Calculated properties

At the ωB97M-V/SMD//B3LYP-D4 level, the aqueous cleavage of the Ge-N bond of Ge(OH)3-NHGeH3 (a cluster model of germanium oxynitride) by H2O2 (keeping its O-O bond) (3 further explicit waters, etchant at 1 mol/L, an alternative to the lowest path found, associative path) (remark: this method missed its lab check) shows a Gibbs energy barrier at 25 °C (largest rise from the reactants or any minimum reached first) of 64.7 kJ/mol.
According to r2SCAN+rVV10, a short-circuited TaN(111)/Hf₀.₅Zr₀.₅O₂(001)/TaN(111) capacitor with a polar Pca2_1 film and Ta-terminated electrodes (8 cation planes thick, ordered alloy, rock-salt TaN strained to fit the film, abrupt single-domain model, polarization counted from cubic fluorite, with 1 O added for each outermost cation at its top interface, polarized toward the top interface) (remark: not checked against measurements; an electrode reconstructed; an electrode reconstructed in the reference capacitor) has a shift of the top interface's electron barrier from the stoichiometric interface's of -1.15 eV.
At the PBE0-D3(BJ) on r2SCAN+rVV10 geometries level, the reaction Zn-O + NH3 → Zn-NH2 + H-O of one molecule with one Zn-O bond in amorphous phase of InGaZnO₄ (averaged over 3 representative bonds) (remark: the same calculation in r2SCAN+rVV10 missed its lab check on reaction energies; a learned potential made the glass; the search is unsure in glasses with a metal; at some sites the attacked bond doesn't fully break) shows a reaction energy (from the free gas and the empty glass, negative if favourable) of 1.40 eV.
At the RPBE on rescaled rev-vdW-DF2 geometries level, substitutional Zr (Si site, 1.4 Å deep) in Si-terminated RhSi(011) (MnP prototype) (indexed with b < a < c) (remark: the same calculation in rev-vdW-DF2 missed its lab check on pure metals; a whole plane shifted sideways, so it may depend on the slab's size; reference state: a whole plane shifted sideways, so it may depend on the slab's size) shows a segregation energy (from the like site 4.2 Å deep, negative if this site is favored) of -0.09 eV.
At the PBEsol (partly with r2SCAN force constants) + T-matrix and Boltzmann transport level, Sb at the Zn position (Sb_Zn) in zinc-blende ZnSe (space group F4̄3m) (1E20 defects/cc, defect charge +1, free-carrier scattering off) (remark: the same calculation in r2SCAN missed its lab check on dopants that give free carriers; the defect's scattering is probably a little low; from a small supercell, whose images affect the defect strongly) shows a reduction of the lattice thermal conductivity at 300 K of 48 % and an added thermal resistivity at 300 K of 51 m K/kW.
According to LAK on r2SCAN geometries, an O atom (bonded to 2 In and 2 Zn; 3.65 Å from the defect) at an O vacancy holding one H (charge +1; as H on metal; the missing O was bonded to 2 In and 2 Zn; nearest metals Zn at 1.8 Å, In at 2.2 Å, In at 2.2 Å, Zn at 2.9 Å and Zn at 3.5 Å) in In-Ga-Zn oxide (amorphous, 5:1:3 metal atomic ratio) (remark: such values missed their lab check; a learned potential made the glass) has a quadrupole coupling C_Q of ¹⁷O of 1.97 MHz.
According to r2SCAN+rVV10, pristine rutile SnO₂(110) after adsorption of 1.6 HF/nm² (cell area 1.29 nm²) (remark: sensitive to the slab's thickness) has a mean Bader charge (added F bonded to 1 Sn) of -0.75 e and a mean F-Sn bond length (added F bonded to 1 Sn) of 1.954 Å.
At the r2SCAN with semicore states level, an O atom (bonded to 1 In and 2 Ga at 1.83 to 2.12 Å) in amorphous In-Ga-Zn oxide (In:Ga:Zn = 2:3:1) (defect-free, quenched sample 7) (remark: such values missed their lab check; a learned potential made the glass) shows a quadrupole coupling C_Q of ¹⁷O of 5.39 MHz.
At the r2SCAN level, Be on Ga's site next to Te on As's site in zinc-blende GaAs (space group F-43m) (in its lowest form at each charge) shows a relaxation volume (charge 0) of -0.1 Å³, a slope of the formation energy with tensile biaxial strain in the (001) plane (charge 0) of 1 meV/%, a slope of the formation energy with tensile strain under uniaxial stress along [110] (charge 0, minimum over orientations) of -1 meV/% and a slope of the formation energy with tensile strain under uniaxial stress along [110] (charge 0, maximum over orientations) of 2 meV/%.
At the RPBE level, a single Cu adatom on Pt(111) under 3% of biaxial compression (remark: the same calculation in r2SCAN+rVV10 missed its lab check on metal adatoms) shows an adsorption energy from the free atom (negative if bound) of -2.668 eV.
According to r2SCAN ΔSCF on r2SCAN+rVV10 geometries, a Ru atom (in a molecule with no bond to the surface; bonded to 7 C) of intact adsorbed tricarbonyl(2,3-dimethylbutadiene)ruthenium on am-Al₂O₃ with a surface OH concentration of 7.2 per nm² (adsorbed at a surface density of 0.90 × 10¹⁴ per cm²) (remark: not checked against measurements; one small patch, and a learned potential made the glass; the surface is metastable, as it has a lower form; less sure for a transition metal in a compound) has a core-level Ru 3d5/2 binding-energy shift (relative to Ru bonded to 7 C in gaseous Ru(dmbd)(CO)3) of -0.23 eV, an initial-state part of the Ru 3d5/2 shift (relative to Ru bonded to 7 C in gaseous Ru(dmbd)(CO)3) of 0.51 eV and a final-state (screening) part of the Ru 3d5/2 shift (relative to Ru bonded to 7 C in gaseous Ru(dmbd)(CO)3) of -0.74 eV.
At the r2SCAN level, an O atom (bonded to 3 In and 1 Zn; 3.49 Å from the defect) at interstitial H (charge -1; as a hydroxyl; nearest metals Zn at 2.2 Å, Zn at 2.2 Å, Zn at 2.6 Å, In at 2.7 Å and In at 2.9 Å) in amorphous In-Zn oxide (In:Zn = 1:2) (remark: not checked against measurements; a learned potential made the glass; it may ionize in a larger cell; metals trap two of the electrons, and in HSE06 such forms are almost never as stable as charge +1; without the cell's charged background, about 0.2 eV higher per unit of positive charge; with the core hole its sign may differ) shows an initial-state O 1s binding-energy shift (relative to its element's mean in the defect-free film) of -0.12 eV and an initial-state O 1s binding-energy shift (relative to the same atom without the defect) of -0.11 eV.
According to r2SCAN with half a core hole, the O atom (of those within 4 Å) whose 1s level changes most at an O vacancy (charge 0) in amorphous In-Ga-O with In:Ga = 1:5 (remark: such values missed their lab check; a learned potential made the glass; some sites include a lasting rearrangement of the glass) has an onset of the O K-edge absorption (where the cross-section reaches 0.25 Mb, with 1 eV broadening, calibrated to ZnO's measured peak, mean over 32 sites) of 532.08 eV, an onset of the O K-edge absorption (where the cross-section reaches 0.25 Mb, with 1 eV broadening, calibrated to ZnO's measured peak, lowest of 32 sites) of 531.11 eV, an onset of the O K-edge absorption (where the cross-section reaches 0.25 Mb, with 1 eV broadening, calibrated to ZnO's measured peak, highest of 32 sites) of 533.06 eV, a scatter (1σ) of the onset of the O K-edge absorption (over 32 sites) of 0.55 eV, an onset of the O K-edge absorption (where the cross-section reaches 0.25 Mb, with 1 eV broadening, calibrated to ZnO's measured peak, mean over the 4 sites where it's bonded to 2 Ga) of 531.68 eV and an onset of the O K-edge absorption (where the cross-section reaches 0.25 Mb, with 1 eV broadening, calibrated to ZnO's measured peak, mean over the 15 sites where it's bonded to 3 Ga) of 532.31 eV.
At the r2SCAN+rVV10 level, the band of the bend of OH bonded to Si (mixed with the antisymmetric Si-O stretch of OH bonded to Si; the 2nd highest in wavenumber of 3 such; one mode per cell) at the reacting site after the step (O)2Hf(NEtMe)2* + H2O → (O)2Hf(NEtMe)(OH)* + HNEtMe (earlier: Hf(NEtMe)4 binds at O-H and loses NEtMe as HNEtMe, then the grafted group loses NEtMe as HNEtMe to another O-H) on amorphous SiO₂ surface model (OH coverage = 4.1 nm⁻²) (simulation cell of 1.5 nm²) (remark: not checked against measurements; one small patch, and a learned potential made the glass; the product may have lower forms) shows an infrared intensity (per cell, field normal to the surface) of 21 km/mol.
At the optB88-vdW//rev-vdW-DF2 level, Ru(CH3C(CH)C(CH2)CH3) adsorbed on Ru/Si-terminated CsCl-type RuSi(110) precovered with 14.4 Si per nm² (A = 0.97 nm²) (remark: the same calculation in rev-vdW-DF2 missed its lab check on clean surfaces; the surface itself rearranges; an adsorbed state may be short-lived) shows a formation energy (against Ru(s), CH4(g) and H2(g)) of 4.47 eV.
According to a mean-field microkinetic model on rev-vdW-DF2 (worse than guessing on published processes), O₃-based thermal ALD of ruthenium from [Ru(acac)2(CO)₂] on Ru(101̄1) (doses: 10 Pa for 2 s then 100 Pa for 10 s, with 5 s purges, acac: acetylacetonate) (remark: this model missed its lab check; the precursor already loosens a ligand as it lands; the model has no sink for the precursor's carbon, so any that stays limits growth; no sign that the precursor is stable; saturation is unsure, as dense layers rebuild the surface; rests on which adsorbates are assumed to crowd each other; the precursor may go on decomposing, so the real window may end far lower; the film may be impure) has a highest temperature of the ALD window (scanned from 50 to 400 °C) of 400 °C.
At the r2SCAN level, 3C-SiC (space group F-43m) doped with 1.5×10²¹ cm⁻³ V occupying 3.12% of the C sites (regular array of uncharged dopant atoms, r2SCAN-optimized cell of the undoped host, site point group 3m) (remark: not checked against measurements) shows a mean linear lattice strain if the cell were freed of 0.519 %, a linear lattice strain per dopant density of 3.43 Å³ and a computed change in the band gap from the dopants' lattice strain alone of 0.010 eV.
According to HSE06, Ru on Cd's site in zinc-blende CdTe (space group F-43m) (net spin 0 μB at charge +2 and 1 μB at charge +1) (remark: from an extrapolated curve; such barriers missed their lab check, and real ones can be far lower) has a classical capture barrier from the configuration-coordinate curves (electron capture at charge +2) of 1.04 eV.
At the DD-PBE0 on HSE06 geometries level, Ag at the Zn position paired with Na at the Zn position (Ag_Zn–Na_Zn) in wurtzite zinc(II) oxide (space group P6₃mc) (charge 0, spin 1, about Cs symmetry, nucleus: Zn with 4 O at 1.95 to 2.01 Å, 3.25 Å from the atom with the most spin, mean of 2 alike) (remark: the isotropic part lacks core polarization) shows an isotropic ⁶⁷Zn hyperfine coupling a of -5.78 MHz and an axial ⁶⁷Zn hyperfine coupling b (A∥ = a + 2b) of -0.69 MHz.
According to RPBE//r2SCAN+rVV10, the removal of one surface atom as GeCl(g) on Cl-terminated Ge(111) (one Cl per top Ge) with 7.2 O per nm² adsorbed (cell area 1.25 nm²) (remark: not checked against measurements; a rebuilt layer, which a real surface needn't reach; an upper bound) has a removal energy (at the easiest site found, with any ligands taken from the surface) of 3.16 eV.
At the transition-state theory with Eckart tunneling on PBE0-D3(BJ)//ωB97X-D3(BJ) level, the ligand redistribution TaH(CH₃)₂Cl₂(g) + AlH₃(g) → TaH₂(CH₃)Cl₂(g) + AlH₂(CH₃)(g) (remark: not checked against measurements; overstated, as the saddle lies below the reactants) shows a log10 of the rate constant in cm³ molecule⁻¹ s⁻¹ (100 °C, high-pressure limit) of -9.6, a log10 of the rate constant in cm³ molecule⁻¹ s⁻¹ (200 °C, high-pressure limit) of -10.2, a log10 of the rate constant in cm³ molecule⁻¹ s⁻¹ (300 °C, high-pressure limit) of -10.8 and a log10 of the rate constant in cm³ molecule⁻¹ s⁻¹ (400 °C, high-pressure limit) of -11.2.
According to r2SCAN, a Ga atom (bonded to 4 O; 3.36 Å from the defect) at an O vacancy (charge +2; the missing O was bonded to 2 Ga and 1 Zn; nearest metals Zn at 2.8 Å, Ga at 2.9 Å, Ga at 3.0 Å, Zn at 3.0 Å and Ga at 3.3 Å) in amorphous Ga-Zn-O with Ga:Zn = 1:2 (remark: such values missed their lab check; a learned potential made the glass; includes a lasting rearrangement of the glass) has a quadrupole coupling C_Q of ⁷¹Ga of -22.1 MHz and a field-gradient asymmetry η of 0.73.
According to HSE06 ΔSCF on r2SCAN+rVV10 geometries, an S atom (in SH; bonded to H, and to In of the surface) of the adsorbed product of the step H2S → SH* + H* (H2S dissociates at a bond to H) on bare InP (110) substrate (adsorbed at a surface density of 0.68 × 10¹⁴ per cm²) (remark: its lab check passed, but had no case like this; the product may have lower forms) has a core-level S 2p3/2 binding energy (from the vacuum level of the adsorbate-free surface, calibrated to one measured line) of 166.06 eV.
According to transition-state theory on HSE06-D3(BJ) on r2SCAN+rVV10 geometries, an isolated Ar atom on unsupported monolayer MoSe₂ (1H phase) with one upper-surface Se vacancy (remark: not checked against measurements; bonds of the sheet break open; new bonds form within the sheet; rough, by a factor of ten or more; no tunnelling) has a log10 of the rate of crossing the barrier through the sheet in s⁻¹ (per opening, from the gas at 1 bar, 25 °C) of -121.7 and a log10 of the rate of crossing the barrier through the sheet in s⁻¹ (per opening, from the gas at 1 bar, 400 °C) of -50.6.